| compound | symmetry | case | method | result |
|---|---|---|---|---|
| Ba4NiSbO8 | P2/m | Lu substituting for Ba (site 2 of 2), 1 in 8 | vdW-DF-cx | computed highest occupied to lowest unoccupied eigenvalue gap 0.000 eV |
| MoFe4 | I4/m | (101) surface plane, film 7.9 angstroms in thickness | DFT (PBEsol) | work function 4.36 eV |